DFT results

According to r²SCAN, a Na interstitial adjacent to Hf replacing Si in alpha-quartz silicon dioxide (charge +1) (remark: such values missed their lab check) has an initial-state Si 2p binding-energy shift from the perfect crystal (mean over 2 atoms 4.0 Å from the defect's centre) of 0.95 eV.

According to r²SCAN, a C vacancy defect adjacent to Sc replacing Si in 4H-silicon carbide [P63mc, hexagonal] (4H polytype, charge -1, on the C site with 4 Si at 1.88 to 1.90 Å and the Si site with 4 C at 1.88 to 1.89 Å) (remark: such values missed their lab check; the ground state's spin is unsure; the frozen core may make Si's shifts 10 to 20% too large) has an initial-state Si 2p binding-energy shift from the perfect crystal (one atom 2.2 Å from the defect's centre) of -1.16 eV, an initial-state Si 2p binding-energy shift from the perfect crystal (mean over 2 atoms 2.3 Å from the defect's centre) of -0.07 eV, an initial-state Si 2p binding-energy shift from the perfect crystal (mean over 2 atoms 3.3 Å from the defect's centre, the lower in value of 2 sorts there) of -0.54 eV, an initial-state Si 2p binding-energy shift from the perfect crystal (mean over 2 atoms 3.3 Å from the defect's centre, the higher in value of 2 sorts there) of -0.47 eV, an initial-state Si 2p binding-energy shift from the perfect crystal (one atom 3.4 Å from the defect's centre) of -0.51 eV and an initial-state Si 2p binding-energy shift from the perfect crystal (one atom 4.0 Å from the defect's centre) of -0.52 eV.